Computed values

With HSE06, we obtain for the complex formed by substitutional sulfur and substitutional aluminum in cubic diamond (C) (charge 0, spin 1/2, about Cs symmetry, nucleus: C with 3 C at 1.48 to 1.55 Å and 1 S at 1.71 Å, 1.71 Å from the atom with the most spin, mean of 2 alike) a ¹³C Fermi contact term a of 156 MHz, a dipolar part of the ¹³C hyperfine interaction, (A∥ − A_iso)/2 of 19.6 MHz, a spin-up minus spin-down electron count in the atom's Voronoi cell of 0.181 electrons, a net s-electron spin within the atom's projector augmented-wave sphere of 0.023 electrons and an integrated p spin density inside the atomic PAW sphere of 0.100 electrons.